Calculated properties

* Zn₃FeO₄ (zinc iron oxide) (space group Pmn2₁): r2SCAN+U largest atomic moment 3.32 μB, magnetisation 0.00 T, lead of parallel spins over the best other order -1 meV per magnetic atom
* BiIrO4 (space group P21/c): r2SCAN (remark: the magnetic order is undecided) largest atomic moment 0.39 μB, magnetisation 0.00 T, size of the spin polarisation at Fermi level 0.00 %, lead of parallel spins over the best other order -3 meV per magnetic atom
* Gd₃LuTi₄O₁₄ (gadolinium lutetium titanium oxide) (space group R3̄m): r2SCAN (remark: the magnetic order is undecided) largest atomic moment 6.83 μB, magnetisation 0.31 T, lead of parallel spins over the best other order -2 meV per magnetic atom
* YbIr₃Ge₂ (ytterbium iridium germanide) (space group Imma): r2SCAN largest atomic moment 0.38 μB, magnetisation 0.00 T, size of the spin polarisation at Fermi level 0.00 %, lead of parallel spins over the best other order -12 meV per magnetic atom
* TaPt₂S₄ (tantalum platinum sulfide) (space group C2/m): r2SCAN+rVV10 (remark: the magnetic order is undecided) largest atomic moment 0.98 μB, magnetisation 0.08 T, size of the spin polarisation at Fermi level 100 %, lead of parallel spins over the best other order 1 meV per magnetic atom
* Fe7Al3B8 (space group P6/mmm): r2SCAN largest atomic moment 1.89 μB, magnetisation 0.85 T, size of the spin polarisation at Fermi level 35 %, lead of parallel spins over the best other order 46 meV per magnetic atom
* Ba₂CeN₂ (barium cerium nitride) (space group P4/nmm): r2SCAN+rVV10 largest atomic moment 0.11 μB, magnetisation 0.00 T, lead of parallel spins over the best other order -105 meV per magnetic atom
* Ni7Cu4Si (space group Pmmm): r2SCAN (remark: the magnetic order is undecided) largest atomic moment 0.37 μB, magnetisation 0.18 T, size of the spin polarisation at Fermi level 39 %, lead of parallel spins over the best other order 1 meV per magnetic atom
* cobalt(III) oxide (space group C2/m): r2SCAN+U largest atomic moment 2.75 μB, magnetisation 0.00 T, lead of parallel spins over the best other order -148 meV per magnetic atom
* Ag₂₀Bi₃PdF₃₂ (silver bismuth palladium fluoride) (space group I4̄2m): r2SCAN (remark: the magnetic order is undecided) largest atomic moment 1.65 μB, magnetisation 0.04 T, lead of parallel spins over the best other order 0.0 meV per magnetic atom
* CrFeSn4 (space group I422): r2SCAN largest atomic moment 3.03 μB, magnetisation 0.00 T, size of the spin polarisation at Fermi level 0.00 %, lead of parallel spins over the best other order -62 meV per magnetic atom
* Zr-Ru compound ZrRu₂ (space group Fd3̄m): r2SCAN (remark: the magnetic order is undecided) largest atomic moment 0.28 μB, magnetisation 0.00 T, size of the spin polarisation at Fermi level 0.00 %, lead of parallel spins over the best other order -0.9 meV per magnetic atom
* CoFe₃Mn₃RuZr₄ (space group P3m1): r2SCAN (remark: the magnetic order is undecided) largest atomic moment 3.01 μB, magnetisation 0.00 T, size of the spin polarisation at Fermi level 0.00 %, lead of parallel spins over the best other order -1 meV per magnetic atom
* CuNbF₈ (copper niobium fluoride) (space group P2/c): r2SCAN (remark: the magnetic order is undecided) largest atomic moment 1.21 μB, magnetisation 0.18 T, lead of parallel spins over the best other order 0.0 meV per magnetic atom
* Ti-Fe-Sn compound Ti₂Fe₃Sn (space group P3̄m1): r2SCAN largest atomic moment 2.56 μB, magnetisation 0.60 T, size of the spin polarisation at Fermi level 29 %, lead of parallel spins over the best other order 75.3 meV per magnetic atom
* TaNbHg (space group P4/nmm): r2SCAN (remark: the magnetic order is undecided) largest atomic moment 0.32 μB, magnetisation 0.09 T, size of the spin polarisation at Fermi level 34 %, lead of parallel spins over the best other order 3 meV per magnetic atom
* MnRh₂ZnSb (manganese rhodium zinc antimonide) (space group P4/nmm): PBEsol largest atomic moment 3.62 μB, magnetisation 0.00 T, size of the spin polarisation at Fermi level 0.00 %, lead of parallel spins over the best other order -37 meV per magnetic atom
* FeB (space group Pnma): r2SCAN largest atomic moment 2.05 μB, magnetisation 1.42 T, size of the spin polarisation at Fermi level 46 %, lead of parallel spins over the best other order 7 meV per magnetic atom; vs experiment: FeB (FeB type, Pnma): saturation moment per atom = 0.56 μB (bulk magnetic measurements)
* LiSr₂IrO₆ (lithium strontium iridium oxide) (space group I4/m): r2SCAN (remark: the magnetic order is undecided) largest atomic moment 0.72 μB, magnetisation 0.00 T, lead of parallel spins over the best other order -2 meV per magnetic atom
* Sr8Co15MoO32 (space group Pm): r2SCAN+U (remark: the magnetic order is undecided) largest atomic moment 2.88 μB, magnetisation 0.00 T
* Eu-Co compound Eu₂Co₁₇ (space group R3̄m): r2SCAN largest atomic moment 6.76 μB, magnetisation 0.75 T, size of the spin polarisation at Fermi level 70 %, lead of parallel spins over the best other order -59 meV per magnetic atom
* La-Mg compound La₅Mg (space group P4/mmm): r2SCAN largest atomic moment 0.30 μB, magnetisation 0.00 T, size of the spin polarisation at Fermi level 0.00 %
* Ti-Au compound TiAu₂ (space group I4/mmm): r2SCAN largest atomic moment 0.66 μB, magnetisation 0.00 T, size of the spin polarisation at Fermi level 0.00 %, lead of parallel spins over the best other order -19 meV per magnetic atom
* PdPt5 (space group P-3m1): r2SCAN (remark: the magnetic order is undecided) largest atomic moment 0.39 μB, magnetisation 0.23 T, size of the spin polarisation at Fermi level 28 %, lead of parallel spins over the best other order 0.0 meV per magnetic atom